In2O3:I (Ia-3, [I] = 9.5×10²⁰ cm⁻³, 2.08% of O sites), periodic array of neutral dopants, at the undoped r2SCAN lattice, no spin-orbit coupling
functional: HSE06 on r²SCAN geometries
remark: not checked against measurements
change in energy with doping of the lowest level arising from valence band edge splitting: -0.086 eV
lowest-sublevel spectral weight of the split valence band edge E_v: 34 %
dopant-induced energy shift of the second-lowest-lying state split from the valence-band edge: -0.011 eV
weight of the second-lowest split VBM level in the spectral function: 49 %

MgZnO2 (Pmc21) with Sb on 6.25% of the Mg sites (1.3×10²¹ cm⁻³), ordered alloy, periodic array of neutral dopants, at the undoped r2SCAN lattice, site symmetry m, no spin-orbit coupling
functional: HSE06 on r²SCAN geometries
remark: not checked against measurements; another form is close in energy, and other methods may prefer it; the valence band edge is ill-defined
change in energy with doping of the lowest level arising from valence band edge splitting: -0.141 eV
lowest-sublevel spectral weight of the split valence band edge E_v: 46 %
dopant-induced energy shift of the second-lowest-lying state split from the valence-band edge: 0.088 eV
weight of the second-lowest split VBM level in the spectral function: 39 %

C-doped 2H-MoS2 (P63/mmc) with 2.08% of S sites substituted (7.7×10²⁰ cm⁻³), bulk layered crystal, periodic array of neutral dopants, at the undoped r2SCAN+rVV10 lattice, no spin-orbit coupling
functional: HSE06 on r²SCAN+rVV10 geometries
remark: not checked against measurements
change in energy with doping of the lowest level arising from valence band edge splitting: -0.175 eV
lowest-sublevel spectral weight of the split valence band edge E_v: 80 %
dopant-induced energy shift of the second-lowest-lying state split from the valence-band edge: 0.880 eV
weight of the second-lowest split VBM level in the spectral function: 16 %

SiGe (F-43m) at 6.25% Cd occupancy of the Si site (1.5×10²¹ Cd atoms per cm³), ordered alloy, periodic array of neutral dopants, at the undoped r2SCAN lattice, no spin-orbit coupling
functional: HSE06 on r²SCAN geometries
remark: not checked against measurements
change in energy with doping of the lowest level arising from valence band edge splitting: -0.759 eV
lowest-sublevel spectral weight of the split valence band edge E_v: 26 %
dopant-induced energy shift of the second-lowest-lying state split from the valence-band edge: 0.566 eV
weight of the second-lowest split VBM level in the spectral function: 70 %

3C-SiC (F-43m) with Mn on 3.12% of the C sites (1.5×10²¹ cm⁻³), periodic array of neutral dopants, at the undoped r2SCAN lattice, site symmetry m, no spin-orbit coupling
functional: TASK on r²SCAN geometries
remark: not checked against measurements; another form is close in energy, and other methods may prefer it
energy of the lowest minority-spin VBM-derived level relative to the undoped VBM: -0.353 eV
spectral weight of the lowest sublevel of the split VB edge for minority spin: 36 %
doping-induced energy shift of the second-lowest VBM sublevel, minority spin: -0.278 eV
minority-spin spectral weight of the second-lowest level of the split valence band edge: 25 %
change in energy on doping of the third-lowest level of the split valence band edge, minority spin: 0.468 eV
relative spectral weight of the third-lowest level of the split VB edge, minority spin: 13 %

BAs (F-43m) with Cd on 6.25% of the B sites (2.3×10²¹ cm⁻³), periodic array of neutral dopants, at the undoped r2SCAN lattice, no spin-orbit coupling
functional: HSE06 on r²SCAN geometries
remark: not checked against measurements; its carriers are neither clearly free nor bound; the valence band edge is ill-defined
change in energy with doping of the lowest level arising from valence band edge splitting: -1.157 eV
lowest-sublevel spectral weight of the split valence band edge E_v: 26 %
dopant-induced energy shift of the second-lowest-lying state split from the valence-band edge: 0.645 eV
weight of the second-lowest split VBM level in the spectral function: 67 %

BP (F-43m) at 6.25% Mg occupancy of the B site (2.7×10²¹ Mg atoms per cm³), periodic array of neutral dopants, at the undoped r2SCAN lattice, no spin-orbit coupling
functional: LAK on r²SCAN geometries
remark: not checked against measurements; its carriers are neither clearly free nor bound; the valence band edge is ill-defined
change in energy with doping of the lowest level arising from valence band edge splitting: -1.125 eV
lowest-sublevel spectral weight of the split valence band edge E_v: 26 %
dopant-induced energy shift of the second-lowest-lying state split from the valence-band edge: 0.572 eV
weight of the second-lowest split VBM level in the spectral function: 68 %

P-4m2 phase of GaAlAs2 with cadmium substituted for 3.12% of its gallium atoms (3.4×10²⁰ dopants per cm³), ordered alloy, periodic array of neutral dopants, at the undoped r2SCAN lattice, no spin-orbit coupling
functional: TASK on r²SCAN geometries
remark: not checked against measurements
change in energy with doping of the lowest level arising from valence band edge splitting: -0.304 eV
lowest-sublevel spectral weight of the split valence band edge E_v: 13 %
dopant-induced energy shift of the second-lowest-lying state split from the valence-band edge: 0.093 eV
weight of the second-lowest split VBM level in the spectral function: 86 %

HfS2 (P-3m1) with P on 1.04% of the S sites (3.1×10²⁰ cm⁻³), bulk layered crystal, periodic array of neutral dopants, at the undoped r2SCAN+rVV10 lattice, no spin-orbit coupling
functional: r²SCAN on r²SCAN+rVV10 geometries
remark: not checked against measurements
energy of the lowest minority-spin VBM-derived level relative to the undoped VBM: -0.209 eV
spectral weight of the lowest sublevel of the split VB edge for minority spin: 11 %
doping-induced energy shift of the second-lowest VBM sublevel, minority spin: -0.017 eV
minority-spin spectral weight of the second-lowest level of the split valence band edge: 68 %
change in energy on doping of the third-lowest level of the split valence band edge, minority spin: 0.523 eV
relative spectral weight of the third-lowest level of the split VB edge, minority spin: 16 %

N-doped 2H-MoTe2 (P63/mmc, 6.25% of Te sites substituted, 1.6×10²¹ cm⁻³), bulk layered crystal, periodic array of neutral dopants, at the undoped r2SCAN+rVV10 lattice, no spin-orbit coupling
functional: LAK on r²SCAN+rVV10 geometries
remark: not checked against measurements
change in energy with doping of the lowest level arising from valence band edge splitting: -0.311 eV
lowest-sublevel spectral weight of the split valence band edge E_v: 63 %
dopant-induced energy shift of the second-lowest-lying state split from the valence-band edge: 1.283 eV
weight of the second-lowest split VBM level in the spectral function: 14 %
ΔE on doping of the third-lowest level into which the VB edge splits: 1.640 eV
spectral weight of level 3 (third-lowest in energy) of the split valence band edge: 10 %

cerium-doped cubic SrTiO3 (space group Pm-3m), 3.7% Ti-site substitution, 6.2×10²⁰ cm⁻³, periodic array of neutral dopants, at the undoped r2SCAN lattice, no spin-orbit coupling
functional: LAK on r²SCAN geometries
remark: not checked against measurements; forms that distort the whole host were lower
change in energy with doping of the lowest level arising from valence band edge splitting: -0.084 eV
lowest-sublevel spectral weight of the split valence band edge E_v: 7 %
dopant-induced energy shift of the second-lowest-lying state split from the valence-band edge: -0.022 eV
weight of the second-lowest split VBM level in the spectral function: 91 %

AlP (F-43m) at 6.25% Si occupancy of the P site (1.5×10²¹ Si atoms per cm³), periodic array of neutral dopants, at the undoped r2SCAN lattice, no spin-orbit coupling
functional: HSE06 on r²SCAN geometries
remark: not checked against measurements; its carriers are neither clearly free nor bound; the valence band edge is ill-defined
change in energy with doping of the lowest level arising from valence band edge splitting: -0.424 eV
lowest-sublevel spectral weight of the split valence band edge E_v: 29 %
dopant-induced energy shift of the second-lowest-lying state split from the valence-band edge: 0.425 eV
weight of the second-lowest split VBM level in the spectral function: 69 %